Calculated properties

α-cristobalite SiO2(101) with a single-silanol density of 4.9 nm⁻², band of the Si-O stretch of OH bonded to Hf and Si (mixed with the torsion of OH bonded to Si; 2 modes per cell) at the reacting site before the step Hf-O-H* + Zr(NMe2)4 → Hf-O-Zr(NMe2)3* + HNMe2 (earlier: HfCl4 binds at O-H and loses Cl as HCl, then H2O replaces the grafted group's Cl with OH, releasing HCl (three times)), simulation cell of 1.6 nm² by rev-vdW-DF2 (remark: such values missed their lab check in r2SCAN+rVV10) => intensity-weighted harmonic frequency ΣI_iω_i/ΣI_i 821 cm⁻¹
Ru(0001) with a (2×2) O adlayer at quarter-monolayer coverage in hcp hollows, band of the symmetric Si-C stretch of CH3 bonded to Si (one mode per cell) at the reacting site after the step SiMe3(NMe2) → SiMe3* + NMe2*, simulation cell of 1.0 nm² by DFT-PBEsol (remark: such values missed their lab check in r2SCAN+rVV10; the product may have lower forms) => harmonic wavenumber 614 cm⁻¹
hydroxylated α-Al2O3(0001) surface with 15.3 bridging OH groups per nm², band of the O-H stretch of hydrogen-bonded OH bonded to two Al and Ru (one mode per cell) at the reacting site after the step Ru(dmbd)(CO)3 → Ru(dmbd)(CO)2* + CO (dmbd = 2,3-dimethylbutadiene), simulation cell of 1.4 nm² by rev-vdW-DF2 (remark: such values missed their lab check in r2SCAN+rVV10; the product may have lower forms) => harmonic wavenumber 3282 cm⁻¹
bare Mo(110), band of the rock of CH3 bonded to Ga (the higher in wavenumber of 2 such; one mode per cell) at the reacting site after the step GaMe3 → GaMe2* + Me*, 1.1 nm² cell by r2SCAN+rVV10 (remark: such values missed their lab check in r2SCAN+rVV10; the product may have lower forms) => harmonic wavenumber 755 cm⁻¹, ν̃_harm with H replaced by ²H 579 cm⁻¹
clean β-Si3N4(0001) surface, band of the antisymmetric N-C stretch of CH3 bonded to N (mixed with the rock of CH3 bonded to N; one mode per cell) at the reacting site after the step SiMe3(NMe2) → SiMe3* + NMe2*, simulation cell of 1.5 nm² by r2SCAN+rVV10 (remark: such values missed their lab check in r2SCAN+rVV10; the product may have lower forms) => harmonic wavenumber 1191 cm⁻¹, ν̃_harm with H replaced by ²H 1171 cm⁻¹
otherwise bare Si(001)-2×1, band of the scissor of SiH2 bonded to two Ge (one mode per cell) at the reacting site before the step SiH2* → SiH* + H* (bridging neighbouring atoms of two dimers in one row (Ge and Ge)), simulation cell of 2.4 nm² by r2SCAN+rVV10 => harmonic wavenumber 906 cm⁻¹, ν̃_harm with H replaced by ²H 656 cm⁻¹
a-InGaZnO4 (6.9 OH/nm²), band of the O-H stretch of weakly hydrogen-bonded OH bonded to Ga and In (one mode per cell) at the reacting site after the step O-H* + O-SiMe2(NMe2)* → (O)2SiMe2* + HNMe2 (earlier: SiMe2(NMe2)2 binds at O-H and loses NMe2 as HNMe2), simulation cell of 1.2 nm² by rev-vdW-DF2 (remark: such values missed their lab check in r2SCAN+rVV10; one small patch, and a learned potential made the glass; the product may have lower forms) => harmonic wavenumber 3560 cm⁻¹